{"formula": "Ge diffusion in bulk fcc Al", "xc": "RPBE", "remark": "the same calculation in r2SCAN missed its lab check", "relative energy of substitutional Ge, referenced to the most stable Ge state there [eV]": 0.00, "E(Ge_Al + V_Al pair) − E(most stable Ge state there) [eV]": 0.53}